Computed values

Compound & System & Functional & Remark & O 1s binding energy shift in the initial-state approximation, relative to the O mean in the pristine film [eV] & O 1s binding energy shift in the initial-state approximation, relative to the same atom without the defect [eV] \\
\hline
a-InGaZnO$_{4}$ obtained at a quenching rate of 3 K ps⁻¹ & O atom (bonded to 2 In and 2 Zn; 3.61 Å from the defect) at interstitial H (charge +1; as a hydroxyl; nearest metals Ga at 2.4 Å, In at 2.6 Å, Zn at 2.7 Å, Zn at 2.7 Å and Ga at 2.9 Å) & DFT (r2SCAN) & not checked against measurements; a learned potential made the glass; without the cell's charged background, about 0.2 eV higher per unit of positive charge; with the core hole its sign may differ & -0.03 & 0.05 \\